Calculated properties

We ran r²SCAN on Cs2CuNbS4 in #70 and found that its mass density is 3.64 g/cm^3, its signed distance to the hull of all other phases (positive above) is -24 meV atom⁻¹ and its energy of cohesion is 4.23 eV atom⁻¹.

We ran r²SCAN on MgCdSn2P4 in I-4 and found that its mass density is 4.09 g/cm^3, its signed distance to the hull of all other phases (positive above) is -1 meV atom⁻¹ and its energy of cohesion is 3.15 eV atom⁻¹.

We ran r²SCAN on a dilute O solute in Nb5C2 in C2/c and found that its enthalpy of solution of O substituting for C is -4.81 eV, its C-site substitutional solution enthalpy of O at solute saturation is -0.37 eV and its change in supercell volume on replacing one carbon atom with oxygen is -1.7 Å³.

When HgCd3As2Br2 in #51 is calculated with HSE, the calculated bandgap energy is 1.78 eV.

We ran r2SCAN+rVV10 on ordered Sb2Se0.75S2.25 in #2 and found that its calculated bandgap energy is 1.31 eV.

We ran r²SCAN on the (110) surface of GdPdCu4 in F-43m and found that its E_vac − E_F is 3.88 eV.

When TiGeO4 in Cmmm is calculated with r²SCAN, the elongation of the crystal's equilibrium form is 1.32, the particle flatness (Wulff model) is 1.365, the area fraction of the dominant facet family in the Wulff shape is 26 %, the mean specific surface energy of the Wulff polyhedron is 1.14 J m⁻², the energy of formation of a 5 nm nanocrystal is -2.464 eV atom⁻¹ and the ECS sphericity is 0.91.

Measurements on Ga2S3 (Cc) find a cohesive energy of 3.92 eV per atom (heats of formation). Measurements on Ga2S3 (β) find a density of 3.63 g/cm³ (300 K). We ran r²SCAN on Ga2S3 in #15 and found that its mass density is 4.04 g/cm^3, its signed distance to the hull of all other phases (positive above) is 569 meV atom⁻¹ and its energy of cohesion is 3.13 eV atom⁻¹.

We ran r²SCAN on RuSe2 in #58 and found that its net magnetization is 0.00 Bohr magnetons per atom.

We ran r²SCAN on Pd2ZrGe in P63/mmc and found that its mean atomic volume is 17.0 Å3/atom.

When Ru5Rh4 in I4/mmm is calculated with GGA-PBEsol, the enthalpy of formation is 0.03 eV atom⁻¹.

When BaAl2Te4 in #125 is calculated with r2SCAN+rVV10, the bulk elastic modulus is 26 GPa.

When a (013)-oriented LaPd2In2 surface in #11 is calculated with r²SCAN, the E_surf is 1.02 J m⁻².

We ran r2SCAN+rVV10 on SbAs3Se6 in P-1 and found that its static relative permittivity ε_r screening a point charge is 12.4.

We ran HSE on Cu2ZnGeTeS3 in #1 and found that its calculated direct gap E_g^dir is 1.49 eV and its calculated band-gap energy (incl. SOC) is 1.43 eV.

When Pr2HgO2 in #139 is calculated with r²SCAN, the enthalpy of formation is -2.55 eV atom⁻¹.

We ran r2SCAN+rVV10 on ErFeB in P4/nmm (remark: 4f moments left out; the magnetic order is undecided) and found that its net magnetization is 0.00 Bohr magnetons per atom.

When indium substituting for titanium in Pb3ZrTi2O9 in #25 is calculated with the study of a defect (r2SCAN, against HSE06's band edges), the E_f(defect) at E_F = (E_V + E_C)/2 for the most favorable chemical potentials is -0.07 eV.

We ran vdW-DF-cx on NbTe3 in #63 and found that its barrier height for layer gliding is 12.09 meV/Å² and its energy barrier for interlayer sliding at the more resistant gap if two exist is 12.09 meV/Å².

When LaY31Ag32 in #229 is calculated with r²SCAN, the mean atomic volume is 23.9 Å3/atom.

We ran r²SCAN on the (21-1) surface of Hf11N12 in P-1 and found that its E_vac − E_F is 2.10 eV.

We ran HSEsol on HgZn3Se4 in Pmn21 and found that its net magnetization is 0.00 Bohr magnetons per atom.

When a (100)-oriented PrRhAl surface in #62 is calculated with r²SCAN, the E_vac − E_F is 2.68 eV.

When HgInPTe in #160 is calculated with r2SCAN+rVV10, the bulk elastic modulus is 54 GPa.